Simulation summary

Task: estimate the r2SCAN with spin–orbit coupling result for KAsP₂S₆ [P2₁].
Answer: SOC-corrected r2SCAN band gap 2.51 eV

Task: estimate the r2SCAN with spin–orbit coupling result for CaAg₂SnBr₆ [R3̄].
Answer: SOC-corrected r2SCAN band gap 3.05 eV

Task: estimate the r2SCAN with spin–orbit coupling result for Na2Ca3Si3O10 [C2/c].
Answer: SOC-corrected r2SCAN band gap 5.16 eV

Task: estimate the r2SCAN with spin–orbit coupling result for CsKAuSb [P2₁/m].
Answer: SOC-corrected r2SCAN band gap 0.89 eV

Q: What does r2SCAN with spin–orbit coupling give for barium pyroselenite [C2/c]?
A: The SOC-corrected r2SCAN band gap is 3.43 eV.

Q: What does r2SCAN with spin–orbit coupling give for Y₅Si₃N₉ [Cmce]?
A: The SOC-corrected r2SCAN band gap is 2.35 eV.

Q: What does r2SCAN with spin–orbit coupling give for NaTl₂PSe₄ [I4̄2m]?
A: The SOC-corrected r2SCAN band gap is 1.05 eV.

Q: What does r2SCAN with spin–orbit coupling give for C9H14O5 [P21]?
A: The SOC-corrected r2SCAN band gap is 4.81 eV.